- Ca2Ni4AgAs3 (space group P-4m2): DFT (r2SCAN) theoretical band gap 0.00 eV
- RhAlCu2 (space group Pmm2): PET-OMAD-S (machine-learned potential) formation energy -0.27 eV/atom
- Ti3Pd5 (space group P4/mmm): hybrid DFT (HSE06) volume 15.3 Å³/atom
- MnTiSb2 (space group P-3m1), spins parallel: DFT (LDA) density of states within about 0.4 eV of the Fermi level 0.938 states/eV per atom, spin polarisation near the Fermi level -7.07 %, largest spin moment on one atom 2.769 μB
- Mn2CoIn (space group F-43m): GAM (remark: doubtful) magnetocrystalline anisotropy (positive for an easy axis) 0.000 meV/atom, magnetocrystalline anisotropy per volume (positive for an easy axis) 0.000 MJ/m³, orbital moment of the most magnetic element 0.011 μB
- delta-Sb2Te, -1.5% uniaxial strain along [11-20]: r²SCAN+D3(BJ) lattice constant a 4.306 Å, lattice constant c 17.91 Å, density 6.495 g/cm³, mean distance to the nearest neighbour 2.969 Å, shortest distance from Te to its first shell of neighbours 2.992 Å, longest distance from Te to its first shell of neighbours 3.163 Å; vs measured: unstrained Sb2Te (P-3m1): a = 4.25, c = 17.58 Å
- IrPd5Si3 (space group I-4m2): DFT (r2SCAN) volume 15.1 Å³/atom
- NiTeBr (space group R3m): r²SCAN+rVV10 (remark: doubtful: a missing or small moment may come from starting with too little spin, or none) formation energy -0.39 eV/atom
- Zr2Ir2SnAl (space group P-6m2): RPA@r²SCAN formation energy -0.75 eV/atom
- Pt5Cu7 (space group Cm), on the lattice of Pt5Pd7: DFT-PBEsol density of states within about 0.4 eV of the Fermi level 0.749 states/eV per atom
- Fe6GaCd (space group P4/mmm): WC net magnetic moment 1.84 μB/atom
- Ba3Ti2O7 (space group Imm2), -3% biaxial strain in the (010) plane: DFT-PBEsol (remark: doubtful: two programs disagree under PBEsol) mean electron effective mass 0.58 m_e
- Xe (space group Fm-3m): DD-PBE0 theoretical band gap 10.12 eV; vs measured: Xe (solid): band gap = 9.28 eV (ionization to conduction band bottom)
- SrPbLa2CoTe2O12 (space group R3), on the lattice of BaSrLa2CoTe2O12: DFT-PBEsol net magnetic moment 0.16 μB/atom
- Ce2Ir3PdSi4 (space group P-4m2): hybrid DFT (HSE06) net magnetic moment 0.19 μB/atom
- Pd2MnGa (space group Fm-3m), at 20 GPa: DFT-PBEsol (remark: doubtful: the average over energy may be far from the value at the Fermi level itself, and can even change the other way) density of states within about 0.2 eV of the Fermi level 0.466 states/eV per atom, spin polarisation near the Fermi level -22.40 %